DFT results

SnSe, sheet, +2% biaxial strain in its plane / GGA-PBE (remark: doubtful) / effective mass of electrons 0.17 m0